Calculated properties

Crystal & Symmetry & System & Functional & Remark & Result \\
\hline
amorphous gallium zinc oxide with an atomic Ga:Zn ratio of 1:1 & - & O atom (neighbours Ga at 1.81 Å (which has 5 O), Ga at 1.84 Å (4 O), Zn at 2.06 Å (4 O)), pristine, quenched model 3, 1 eV broadening, energies calibrated against the measured ZnO peak & r2SCAN with half a core hole & such values missed their lab check; a learned potential made the glass & O K-edge absorption onset at a cross section of 0.25 Mb 532.48 eV; O K-edge XAS centroid (528–548 eV) 539.28 eV; position of the 1st of 2 absorption peaks at the O K edge 537.7 eV; hν at the 2nd of 2 O K-edge absorption maxima 546.2 eV \\
reactant complex of the gas-phase ligand exchange Ti(N(CH3)2)3Cp + Al(CH3)3 → Ti(N(CH3)2)2(CH3)Cp + Al(N(CH3)2)(CH3)2 & - & singlet spin state & ωB97X-D3(BJ) & - & entropy relative to the separated reactants at 298 K and 1 bar -239.0 J/(mol K); q_Hirshfeld (first reactant fragment) 0.36 e \\
neutral Si–N hydrolysis of Si(OH)₃-NHSiH₃ (Si3N4 cluster model) in water & - & in neat water with 2 additional explicit waters, associative route & PBE0-D3(BJ)/SMD//B3LYP-D4 & this method missed its lab check; the change with temperature is unreliable; ωB97M-V's Si-N barriers are far below those from measured etch rates & base-10 logarithm of the per-bond Eyring rate (s⁻¹) in neat water at 80 °C -1.3; base-10 logarithm of the per-bond Eyring rate (s⁻¹) in neat water at 160 °C -0.5 \\
gaseous Mo(PhEt)2 & - & name: bis(ethylbenzene)molybdenum & binary-encounter-Bethe (BEB) theory on G0W0 levels//ωB97X-D3(BJ) & not checked against measurements & Maxwellian-averaged ionization rate coefficient at an electron temperature of 2 eV 6.9e-15 m³/s; Maxwellian-averaged ionization rate coefficient at an electron temperature of 3 eV 2.8e-14 m³/s; Maxwellian-averaged ionization rate coefficient at an electron temperature of 5 eV 1.1e-13 m³/s; Maxwellian-averaged ionization rate coefficient at an electron temperature of 10 eV 4.4e-13 m³/s \\
gas-phase dissociation ZrCl3(hfac)⁻ → ZrCl3 + hfac⁻ & - & hfac: hexafluoroacetylacetonato & ωB97M-V//ωB97X-D3(BJ) & not checked against measurements & dissociation energy (T = 0 K) 4.13 eV \\
cubic cadmium(II) telluride & - & V_{Cd}–V_{Cd} complex, global-minimum configuration found for each charge state & HSE & the pair may not be bound; not checked against measurements & P_min (q = -3, E_F at VBM), lowest principal value of the elastic dipole tensor P_ij (P > 0 for expansion) -13.0 eV; intermediate principal value of the elastic dipole tensor (positive = expansive) for charge state -3, Fermi level at the VBM -11.2 eV; largest elastic dipole eigenvalue at charge -3, Fermi energy at the valence-band maximum (positive if the lattice expands) -10.4 eV \\
rhombohedral bismuth triselenide & - & point defect Agᵢ & HSE06 + a hydrogenic model with r2SCAN's band mass & a lower state may be missing; spin-orbit coupling matters here, and is left out; less sure for a partly filled d or f shell; this method missed its lab check & (+/0) CTL above the VBM 0.84 eV; donor ionization energy (+/0) 0.00 eV \\
wurtzite aluminium nitride & - & point defect Cr_{Al}, charge -2, spin 5/2, about C3v symmetry, nucleus: Al with 4 N at 1.82 to 1.91 Å, 3.16 Å from the atom with the most spin, mean of 3 alike & HSE & the isotropic part lacks core polarization & ²⁷Al Fermi contact coupling A_iso 3.07 MHz; ²⁷Al dipolar hyperfine coupling b (A_∥ = a_iso + 2b) 0.52 MHz \\
hydroxylated m-HfO₂(1̄11) with 2.3 terminal and 2.3 bridging OH groups per nm² & - & band of the symmetric Mo-O stretch of O bonded to Hf and Mo (one mode per cell) at the reacting site after the step O-H* + MoO2Cl2 → O-MoO2Cl* + HCl, 1.3 nm² supercell & r2SCAN+rVV10 & such values missed their lab check in r2SCAN+rVV10; the product may have lower forms & ω_harm 877 cm-1; harmonic vibrational frequency upon H-to-D isotopic substitution 877 cm-1 \\
InGaZnO₄ (R3m) doped with thallium to 7.7×10²⁰ atoms/cm³ (6.25% of the gallium sites) & - & gallium and zinc occupying different crystal layers, neutral dopant superlattice, r2SCAN cell parameters of the undoped host, SOC excluded & TASK on r2SCAN geometries & the same calculation in HSE06 missed its lab check & calculated doping-induced band gap change between the host-like band edges -0.215 eV \\
alpha-quartz silicon(IV) oxide & - & Hf_{Si}–P_{Si} complex, charge 0, spin 1/2, about C1 symmetry, nucleus: O with 1 Si at 1.63 Å, 1 P at 1.73 Å and 1 Hf at 2.82 Å, 1.73 Å from the atom with the most spin & HSE & this charge is never the stable one & p-projected spin magnetization within the atom's PAW sphere 0.128 electrons \\
near-interface Ga_Si in an a-SiO₂/a-InGaZnO₄ stack & - & within a-SiO₂, 0.3 Å beyond interface 2, first shell of 4 O & HISS & one site in one model; the same calculation in HSE06 missed its lab check & ε(0/-1) − E_VBM, a-InGaZnO₄ 1.39 eV \\
the reaction SiH3Cl* → SiH2Cl* + H* on Co/Si-terminated CoSi(100) precovered with 2.6 acac per nm² & - & 1.56 nm² cell, acac: acetylacetonate & rev-vdW-DF2 & this method missed its lab check on clean surfaces' barriers; the barrier may be too high, as the path starts above the reactants' lowest state & activation barrier relative to the adsorbed reactant 0.40 eV; E_TS − E(separately adsorbed products) 0.86 eV; transition-state energy relative to the gas-phase reactant -0.09 eV \\
Ir(CH₂CHCH₂)(CO)₃* → Ir(CH₂CHCH)(CO)₃* + H* on Ir(211) already carrying 7.7 × 10¹⁴ CO/cm² & - & 1.82 nm² surface supercell & rev-vdW-DF2 & this method missed its lab check on clean surfaces' barriers; an adsorbed state may be short-lived; it may split as it lands; only an estimate, as no saddle converged & activation barrier relative to the adsorbed reactant 1.09 eV \\
Zn-Si co-doped h-BN-like GaN (16.7% Zn, 16.7% Si of cation sites), constrained to be planar & - & on a wurtzite-phase (0001) template at 0% epitaxial strain, single quasirandom Ga₃₂Zn₈Si₈N₄₈ supercell & r2SCAN+rVV10 & not checked against measurements & unit-cell dimension a 3.148 angstrom; unit-cell parameter c 5.059 angstrom \\
incoming O atom adsorbed on Rh(211) with 5.6 O per nm² already on the surface & - & 1.78 nm² surface supercell & optB88-vdW//rev-vdW-DF2 & the same calculation in rev-vdW-DF2 missed its lab check on clean surfaces; the layer rearranges into a higher form than its reference, and a lower one may exist & formation energy ΔE_f with respect to gaseous H₂O and H₂ 0.76 eV \\
Ru1 Ti1 & Pm3̄m, no. 221 & point defect Pd_{Ru}, rich limits from the elemental reference phases or the onset of spontaneous vacancy formation, neglecting secondary compound phases & RPBE on r2SCAN geometries & not checked against measurements & heat of solution of bulk palladium at the Ru-rich limit 0.79 eV; heat of solution of bulk palladium at the Ti-rich limit -0.69 eV \\
OH-terminated α-Al₂O₃(11̄02) with terminal and bridging OH densities of 4.1 and 4.1 nm⁻², respectively & - & Cl atom (bonded to Al of the surface; accepting 2 H bonds from O) of reacted SiH2Cl2 (split into ClH2Si (on O) and Cl (on Al)), adsorption density 0.82 nm⁻² & r2SCAN ΔSCF on r2SCAN+rVV10 geometries & not checked against measurements; other products may be lower & ΔBE(Cl 2p3/2) vs. Cl bonded to Si in SiH₂Cl₂(g) -2.55 eV; initial-state contribution to the Cl 2p3/2 core-level shift relative to Cl bonded to Si in gas-phase SiH₂Cl₂ -1.30 eV; final-state term of ΔBE(Cl 2p3/2) vs. gas-phase SiH₂Cl₂ (reference Cl bonded to Si) -1.25 eV \\
a-InGaZnO (In:Ga:Zn = 1:3:6) & - & O atom (bonded to 3 Zn; 3.14 Å from the defect) at an O vacancy (charge +2; the missing O was bonded to 1 Ga and 3 Zn; nearest metals Zn at 2.0 Å, Zn at 2.5 Å, Zn at 2.8 Å, Zn at 2.8 Å and Ga at 3.0 Å) & r²SCAN & such values missed their lab check; a learned potential made the glass; includes a lasting rearrangement of the glass & C_Q(¹⁷O) 5.23 MHz; quadrupole asymmetry parameter η 0.48 \\
amorphous In-Ga oxide (In:Ga = 2:1) & - & O atom (bonded to 2 In and 1 Ga; to 3 In and 1 Ga without the defect; 2.52 Å from the defect) at interstitial H (charge -1; as a hydroxyl; nearest metals In at 2.4 Å, In at 2.5 Å, In at 2.5 Å, In at 2.6 Å and Ga at 3.0 Å) & HSE06 on r2SCAN geometries & such values missed their lab check; a learned potential made the glass; metals trap two of the electrons, and in HSE06 such forms are almost never as stable as charge +1; includes a lasting rearrangement of the glass; the sign means little, as η is near 1 & C_Q(¹⁷O) 4.44 MHz \\
gaseous Mn(CF3)(CO)4 & - & name: tetracarbonyl(trifluoromethyl)manganese & r2SCAN-D4//ωB97X-D3(BJ) & not checked against measurements & vertical ionization energy 9.15 eV; vertical EA 1.88 eV; electron affinity E(optimized neutral) − E(optimized anion) 2.79 eV; VDE (anion) 3.24 eV \\
bare anatase TiO2(101) & - & surface Ti atom (bonded to 5 O, and to O of the adsorbate; 0.9 Å below the adsorbate-free surface's top heavy atom; one of 2 alike) beside intact adsorbed W(CO)6, coverage 0.86 per nm² & r2SCAN ΔSCF on r2SCAN+rVV10 geometries & its lab check passed, but had no case like this; its calibration, in a metal, may not carry over; less sure, as electrons probably drifted into a level that the hole pulls down; less sure for a transition metal in a compound & binding energy E_b of the titanium 2p3/2 level with respect to the vacuum level of the surface without adsorbates (calibrated to one measured line) 463.27 eV \\
one Sc atom on free-standing monolayer h-BN with a 21.8° tilt boundary of pentagons and heptagons, with N-N bonds & - & where it lands from above, in a periodic sheet of 96 atoms & r2SCAN+rVV10 & the cell has a second, opposite boundary & HOMO energy relative to the vacuum level on the atom's side -3.10 eV; E_LUMO vs. vacuum level on the side with the atom -2.15 eV \\
wurtzite gallium mononitride & P6₃mc, no. 186 & Sc_{Ga}–Nᵢ complex, global-minimum configuration found for each charge state & HSE & not checked against measurements & relaxation volume for q = -1, E_F at the VBM 16.4 Å3; Ω_rel for q = -1 with E_F at the conduction-band minimum 10.3 Å3; formation energy shift per percent of tensile biaxial (001) strain, q = -1, at E_F = E_V -390 meV/%; lowest slope of formation energy vs. tensile strain among defect orientations, uniaxial stress along [100], charge -1, Fermi level at the valence band maximum -202 meV/%; maximum strain derivative of the defect formation energy over orientations, uniaxial tension along [100], charge state -1, Fermi level at the VBM -77 meV/% \\
InGaZnO4 & P2/m & Al on Zn's site next to Li on Zn's site, with its cations ordered, net spin 1 μB at charge +1 and 0 μB at charge 0 & DD-r2SCAN & such values missed their lab check & vertical photoluminescence energy for electron capture at charge +1 1.61 eV; vertical optical ionization energy, hole to the valence band, initial charge state +1 2.48 eV \\
thermal atomic layer deposition of Ti₅Si₃ from TiCl₄ followed by Si₂H₆ on the mixed Si/Ti-terminated Ti₅Si₃(0001) surface & - & doses: 10 Pa for 2 s then 100 Pa for 10 s, with 5 s purges & a mean-field microkinetic model on r2SCAN+rVV10//rev-vdW-DF2 (worse than guessing on published processes) & this model missed its lab check; some by-products' volatility is assumed; no growth of Ti5Si3; that may be false, as this functional puts deposition too far uphill & net per-cycle Si growth at 300 °C 0.080 atoms/nm²; net per-cycle Ti growth at 300 °C 0.040 atoms/nm² \\
gas-phase ion-pair formation e⁻ + SbMe2(OSiMe3) → SbMe2⁺ + OSiMe3⁻ + e⁻ & - & - & r2SCAN-D4//ωB97X-D3(BJ) & not checked against measurements & 0 K thermochemical threshold energy 8.36 eV \\
amorphous In-Ga oxide (In:Ga = 1:2) & - & O atom (neighbours Ga at 1.83 Å (which has 4 O), Ga at 1.84 Å (4 O), In at 2.16 Å (4 O); 3.11 Å from the defect) at an O vacancy holding one H (charge 0; as H on metal; the missing O was bonded to 1 In and 2 Ga; nearest metals Ga at 1.7 Å, In at 2.1 Å, Ga at 2.4 Å, In at 3.0 Å and Ga at 3.6 Å) & HSE06 on r2SCAN geometries & a learned potential made the glass; it may ionize in a larger cell; this form is never the stable one in HSE06 & site-projected s spin magnetisation (PAW sphere) 0.006 electrons; p-projected spin density integrated over the atomic PAW sphere 0.033 electrons \\
near-interface W_Zn in an a-Al₂O₃/a-InGaZn₄O₇ stack & - & distance from interface 1 into the amorphous Al₂O₃: 0.0 Å & r²SCAN & one site in one model; the same calculation in HSE06 missed its lab check & ε(+4/+3) − E_VBM, a-InGaZn₄O₇ 1.04 eV \\
CHCHCHCHC* → CHCHCH* + CHC* on Si-terminated Mo₅Si₃(110) & - & - & harmonic transition-state theory on RPBE//rev-vdW-DF2 & - & base-10 logarithm of the forward reaction rate constant in s⁻¹ at 200 °C 0.9; base-10 logarithm of the forward reaction rate constant in s⁻¹ at 300 °C 3.2; base-10 logarithm of the forward reaction rate constant in s⁻¹ at 400 °C 4.8; log10 of the reverse rate coefficient in s⁻¹ per surface site at 300 °C, for unit coverages of the reacting species 5.9 \\
reaction MoH2(EtCp)* → MoH(EtCp)* + H* on Mo(110) & - & - & harmonic transition-state theory on RPBE//rev-vdW-DF2 & an adsorbate's ring lies on the surface, and has nearly left its metal & log10 of the reverse rate coefficient in s⁻¹ per surface site at 300 °C, for unit coverages of the reacting species 13.1 \\
sinoite (disilicon dinitride oxide) & - & Al_{Si}–B_{Si} complex, charge 0, spin 1, about C1 symmetry, nucleus: Al with 1 O at 1.70 Å and 3 N at 1.81 to 1.93 Å, part of the defect, 1.93 Å from the atom with the most spin & HSE & the isotropic part lacks core polarization & ²⁷Al Fermi contact coupling A_iso -12.4 MHz; ²⁷Al dipolar hyperfine coupling b (A_∥ = a_iso + 2b) 0.34 MHz \\